{"formula": "rhombohedral PbSrF6", "sg": "R-3m", "case": "in the SrGeF6 lattice", "xc": "PBEsol+U", "lowest optical phonon at the zone centre (negative if imaginary) [cm⁻¹]": -144.5}
{"formula": "tetragonal BaCa4Te5", "sg": "I4/mmm", "case": "in the Ca4PbTe5 lattice", "xc": "r²SCAN", "lowest optical phonon at the zone centre (negative if imaginary) [cm⁻¹]": 32.13, "mean electronic relative permittivity": 5.991, "long-wavelength refractive index (mean over directions)": 2.448}
{"formula": "orthorhombic LuMgNO", "sg": "Pmma", "xc": "GGA-PBEsol", "lowest optical phonon at the zone centre (negative if imaginary) [cm⁻¹]": 79.32}
{"formula": "B2 GaCo", "sg": "Pm-3m", "case": "ε_biax = +1% in the (111) plane", "xc": "LDA", "lowest optical phonon at the zone centre (negative if imaginary) [cm⁻¹]": 236.3}
{"formula": "tetragonal NiIrZrSi2", "sg": "I-4m2", "case": "in the ZrCoNiSi2 lattice", "xc": "SevenNet-0 (machine-learned potential)", "lowest optical phonon at the zone centre (negative if imaginary) [cm⁻¹]": 119.8}
{"formula": "hexagonal BiInCu", "sg": "P63mc", "xc": "r²SCAN", "lowest optical phonon at the zone centre (negative if imaginary) [cm⁻¹]": 34.96}
{"formula": "trigonal Zr2HfSiC4", "sg": "P3m1", "case": "ε_biax = +0.75% in the (11-20) plane", "xc": "r²SCAN", "lowest optical phonon at the zone centre (negative if imaginary) [cm⁻¹]": 51.13}
{"formula": "rhombohedral W4Ta", "sg": "R-3m", "case": "ε_biax = +2% in the (11-20) plane", "xc": "r²SCAN", "lowest optical phonon at the zone centre (negative if imaginary) [cm⁻¹]": 156.5}
{"formula": "monoclinic Ga2ScZr6N3", "sg": "C2/m", "xc": "r²SCAN", "lowest optical phonon at the zone centre (negative if imaginary) [cm⁻¹]": 48.35}
{"formula": "orthorhombic VCu2RbS4", "sg": "Ama2", "case": "shear strain of +6.75% between the [100] and [010] directions", "xc": "HSE", "lowest optical phonon at the zone centre (negative if imaginary) [cm⁻¹]": 41.04}
{"formula": "Mg3HgZn4S8", "sg": "P3m1", "xc": "PET-MAD-S 1.6 (machine-learned potential)", "lowest optical phonon at the zone centre (negative if imaginary) [cm⁻¹]": 22.42, "mean lattice thermal conductivity at 300 K [W/(m K)]": 4.781, "lattice thermal conductivity across the c axis at 300 K [W/(m K)]": 6.454, "lattice thermal conductivity along the c axis at 300 K [W/(m K)]": 1.437, "mean lattice thermal conductivity at 300 K with a single isotope of each element [W/(m K)]": 4.995}
{"formula": "MgGeO3 ilmenite", "case": "uniaxial strain ε = -3% along [0001]", "xc": "r2SCAN+D3(BJ)", "lowest optical phonon at the zone centre (negative if imaginary) [cm⁻¹]": 213.1, "mean electronic relative permittivity": 3.385, "long-wavelength refractive index (mean over directions)": 1.840, "birefringence (extraordinary less ordinary index)": -0.097, "experiment": "unstrained MgGeO3 (phase not stated): refractive index 1.741 (at 589 nm, least principal value)"}
{"formula": "hexagonal LaRbO2", "sg": "P63/mmc", "case": "in the KLaO2 lattice", "xc": "GGA-PBEsol", "lowest optical phonon at the zone centre (negative if imaginary) [cm⁻¹]": 44.23, "mean electronic relative permittivity": 3.947, "long-wavelength refractive index (mean over directions)": 1.987, "birefringence (extraordinary less ordinary index)": -0.161}
{"formula": "triclinic Cd2Mg4TeSe5", "sg": "P1", "xc": "GGA-PBEsol", "lowest optical phonon at the zone centre (negative if imaginary) [cm⁻¹]": 39.03, "mean electronic relative permittivity": 5.700, "long-wavelength refractive index (mean over directions)": 2.388}
{"formula": "tetragonal Li2Au4YLa5", "sg": "I4mm", "xc": "r²SCAN", "lowest optical phonon at the zone centre (negative if imaginary) [cm⁻¹]": 21.74}
{"formula": "monoclinic RuLu2LiO6", "sg": "P21/c", "case": "uniaxial strain ε = -2.4% along [010]", "xc": "HSE", "lowest optical phonon at the zone centre (negative if imaginary) [cm⁻¹]": 59.93}